## Ba3ZrTi2O9 (P4mm), at 15 GPa
WC results
remark: doubtful
hole effective mass mh* harmonically averaged over directions: 1.148 m₀

## InGa3O6 (Cm), +3.6% biaxial strain in the (100) plane
vdW-DF-C09 results
remark: doubtful
hole effective mass mh* harmonically averaged over directions: 0.568 m₀

## PbSe2O5 (lead diselenite) (P2_1/c), -1% uniaxial strain along [010]
r2SCAN+rVV10 results
hole effective mass mh* harmonically averaged over directions: 1.520 m₀

## CsPbCl2Br perovskite (P4/mmm), -1% uniaxial strain along [100]
SCAN results
hole effective mass mh* harmonically averaged over directions: 0.174 m₀

## ZrHf3O8 (Cmmm)
GGA-PBEsol results
hole effective mass mh* harmonically averaged over directions: 1.998 m₀

## Al3As2Sb (C222_1)
r2SCAN meta-GGA results
hole effective mass mh* harmonically averaged over directions: 0.244 m₀
energy relative to the I-4m2 ordering: -7.029 meV atom⁻¹

## ZrSi4GeN8 (I-4), +1.6% biaxial strain in the (001) plane, other dimensions held
r2SCAN meta-GGA results
remark: doubtful
hole effective mass mh* harmonically averaged over directions: 2.079 m₀

## MoSe2, sheet
PBEsol+SOC results
hole effective mass mh* harmonically averaged over directions: 0.582 m₀

## TlAg3Se2 (C2/m)
WC results
hole effective mass mh* harmonically averaged over directions: 0.239 m₀

## spinel tritin tetranitride (Fd-3m)
GGA-PBEsol results
remark: doubtful
hole effective mass mh* harmonically averaged over directions: 0.820 m₀

## GeSi2O6 (C222), +2% biaxial strain in the (100) plane
DFT-LDA results
remark: doubtful
hole effective mass mh* harmonically averaged over directions: 2.720 m₀

## In4Al2P3Sb3 (P3m1)
LAK results
remark: doubtful: the gap is so narrow that the bands may be inverted
hole effective mass mh* harmonically averaged over directions: 0.194 m₀

## NaMgGaO3 (C2/c)
r2SCAN+D3(BJ)-ATM results
hole effective mass mh* harmonically averaged over directions: 2.307 m₀

## ZrSi2O6 (C2), on the lattice of GeSi2O6
GGA-PBEsol results
remark: doubtful
hole effective mass mh* harmonically averaged over directions: 2.056 m₀

## SnSi3O8 (Imm2)
mBJ results
hole effective mass mh* harmonically averaged over directions: 1.614 m₀

## Rb4ZnPAs (R3m)
r2SCAN meta-GGA results
hole effective mass mh* harmonically averaged over directions: 2.016 m₀